Simulation summary

## C16H16N2O4S (space group P21)
r2SCAN+rVV10 results
mean Bader basin volume (C): 10.6 Å³
mean Bader basin volume (H): 6.4 Å³
mean Bader basin volume (O): 17.2 Å³
mean Bader basin volume (N): 9.3 Å³
mean Bader basin volume (S): 5.5 Å³

## LaAg2Zn4 (space group I4/mmm)
r2SCAN results
mean Bader basin volume (La): 22.1 Å³
mean Bader basin volume (Ag): 19.2 Å³
mean Bader basin volume (Zn): 16.5 Å³

## CsAgZnCl5 (space group C2/c)
r2SCAN+rVV10 results
mean Bader basin volume (Cs): 37.3 Å³
mean Bader basin volume (Ag): 17.2 Å³
mean Bader basin volume (Zn): 12.6 Å³
mean Bader basin volume (Cl): 31.7 Å³

## KPbPS4 (space group P2_1/m)
r2SCAN+rVV10 results
mean Bader basin volume (K): 21.4 Å³
mean Bader basin volume (Pb): 23.5 Å³
mean Bader basin volume (P): 9.8 Å³
mean Bader basin volume (S): 30.5 Å³

## CsLiMoO4 (space group F-43m)
r2SCAN results
mean Bader basin volume (Cs): 38.6 Å³
mean Bader basin volume (Li): 2.9 Å³
mean Bader basin volume (Mo): 11.6 Å³
mean Bader basin volume (O): 20.0 Å³

## KFeH4P4O14 (space group P-1)
r2SCAN+U+rVV10 results
mean Bader basin volume (K): 19.9 Å³
mean Bader basin volume (Fe): 7.3 Å³
mean Bader basin volume (H): 1.2 Å³
mean Bader basin volume (P): 2.8 Å³
mean Bader basin volume (O): 15.9 Å³

## NaTi3Bi5 (space group P6/mmm)
r2SCAN+rVV10 results
mean Bader basin volume (Na): 13.4 Å³
mean Bader basin volume (Ti): 12.9 Å³
mean Bader basin volume (Bi): 40.7 Å³

## La2PdAu2 (space group C2/m)
r2SCAN results
mean Bader basin volume (La): 22.7 Å³
mean Bader basin volume (Pd): 22.7 Å³
mean Bader basin volume (Au): 28.9 Å³

## RbMgScSe3 (space group P21/m)
r2SCAN+rVV10 results
mean Bader basin volume (Rb): 28.5 Å³
mean Bader basin volume (Mg): 6.1 Å³
mean Bader basin volume (Sc): 11.2 Å³
mean Bader basin volume (Se): 39.8 Å³

## Ca2ZrF8 (space group I-42m)
r2SCAN results
mean Bader basin volume (Ca): 11.9 Å³
mean Bader basin volume (Zr): 9.3 Å³
mean Bader basin volume (F): 14.8 Å³

## CrCmS3 (space group Pnma)
r2SCAN results
mean Bader basin volume (Cr): 9.6 Å³
mean Bader basin volume (Cm): 18.4 Å³
mean Bader basin volume (S): 21.9 Å³

## CsCl-type TiRe
r2SCAN results
mean Bader basin volume (Ti): 9.0 Å³
mean Bader basin volume (Re): 20.9 Å³

## YNi3Ga2 (space group P-62m)
r2SCAN results
mean Bader basin volume (Y): 14.7 Å³
mean Bader basin volume (Ni): 14.4 Å³
mean Bader basin volume (Ga): 15.3 Å³

## Sc6As3TeSe2 (space group C2/m)
r2SCAN results
mean Bader basin volume (Sc): 11.5 Å³
mean Bader basin volume (As): 30.3 Å³
mean Bader basin volume (Te): 35.2 Å³
mean Bader basin volume (Se): 30.7 Å³

## ZnPtF6 (space group P-31c)
r2SCAN results
mean Bader basin volume (Zn): 8.4 Å³
mean Bader basin volume (Pt): 12.0 Å³
mean Bader basin volume (F): 12.8 Å³

## YMgAl2 (space group P4/mmm)
r2SCAN results
mean Bader basin volume (Y): 17.2 Å³
mean Bader basin volume (Mg): 7.4 Å³
mean Bader basin volume (Al): 29.4 Å³

## Mg2Zn2Sn (space group Cmmm)
r2SCAN results
mean Bader basin volume (Mg): 7.0 Å³
mean Bader basin volume (Zn): 23.0 Å³
mean Bader basin volume (Sn): 36.7 Å³

## Hf3Ni2Au3 (space group P-62m)
r2SCAN results
mean Bader basin volume (Hf): 13.2 Å³
mean Bader basin volume (Ni): 15.0 Å³
mean Bader basin volume (Au): 22.2 Å³

## Y6P3TeSe2 (space group C2/m)
r2SCAN results
mean Bader basin volume (Y): 15.7 Å³
mean Bader basin volume (P): 31.1 Å³
mean Bader basin volume (Te): 38.0 Å³
mean Bader basin volume (Se): 33.1 Å³

## MgRh6Al5 (space group Immm)
r2SCAN results
mean Bader basin volume (Mg): 4.7 Å³
mean Bader basin volume (Rh): 21.6 Å³
mean Bader basin volume (Al): 5.2 Å³

## Bi4V2O11 (space group Cm)
r2SCAN results
mean Bader basin volume (Bi): 18.7 Å³
mean Bader basin volume (V): 7.3 Å³
mean Bader basin volume (O): 13.9 Å³

## Pt2NiIn (space group I4/mmm)
r2SCAN results
mean Bader basin volume (Pt): 18.3 Å³
mean Bader basin volume (Ni): 11.2 Å³
mean Bader basin volume (In): 13.2 Å³

## SrAl2H2 (space group P-3m1)
r2SCAN results
mean Bader basin volume (Sr): 19.3 Å³
mean Bader basin volume (Al): 21.8 Å³
mean Bader basin volume (H): 10.7 Å³

## V12WSn3 (space group Pmmm)
r2SCAN results
mean Bader basin volume (V): 12.5 Å³
mean Bader basin volume (W): 22.1 Å³
mean Bader basin volume (Sn): 22.0 Å³